DFT results

Calculations on an In atom (neighbours O at 2.10, 2.11, 2.14 and 2.14 Å; nearest metal In at 2.93 Å; 1.91 Å from the defect) at an O vacancy (charge +1; the missing O was bonded to 2 In and 1 Zn; nearest metals In at 1.9 Å, In at 1.9 Å, Zn at 2.9 Å, Zn at 3.4 Å and Ga at 3.6 Å) in amorphous InGaZnO₄ (a-InGaZnO₄) with HSE06 on r2SCAN geometries (remark: not checked against measurements; a learned potential made the glass; this method's Ga and In couplings were 30 to 70% too small in two measured radicals; the isotropic part lacks core polarization; this form is never the stable one in HSE06) yield an isotropic ¹¹⁵In hyperfine coupling of 1199 MHz, a principal ¹¹⁵In hyperfine value (smallest in size) of 1106 MHz, a principal ¹¹⁵In hyperfine value (middle in size) of 1109 MHz and a principal ¹¹⁵In hyperfine value (largest in size) of 1382 MHz.